KBaCu2Sb2 (P-3m1) was studied in r²SCAN+rVV10, where its net spin moment equals 0.00 μ_B/atom. BeGa2ThN4 (P3121) was studied in r2SCAN, where its G-modulus equals 98 GPa and its elastic modulus (E) equals 249 GPa. potassium superoxide (KO2) (C2/c) was studied in HSE06+D3, where its calculated smallest direct gap equals 2.55 eV, its theoretical density equals 2.25 g/cm³ and its E_hull (compound itself excluded from the hull) equals -117 meV/atom. In experiments on KO2 (I4/mmm), the density is 2.14 g/cm³. Within LDA, CaY3O2N2 (P4/mmm) (compare: mixture) is found to have a LDA equilibrium volume of 13.49 Å^3/atom and an energy of formation ΔEf (DFT-LDA) of -2.706 eV per atom. Te3Se (C2) was studied in AMSET (on HSE06's bands), where its electron mobility (μe) in the PD equals 891.3 cm² V⁻¹ s⁻¹ and its photodiode hole mobility μh equals 453.2 cm² V⁻¹ s⁻¹. Within r²SCAN+rVV10, Ta2W3Ge2Si8 (P4/nmm) is found to have a cell volume per atom of 14.1 Å^3/atom. TiNbS3 (R-3) was studied in r2SCAN, where its Fermi velocity (RMS average) equals 2.37 10⁵ m/s, its plasma energy along the a direction equals 2.26 eV, its ωp,b equals 2.26 eV and its plasma energy along the c direction equals 1.59 eV. A (0001)-oriented surface of Hg2Ta3Se6 (P3m1) was studied in r²SCAN+rVV10, where its surface energy equals 0.19 J/m2.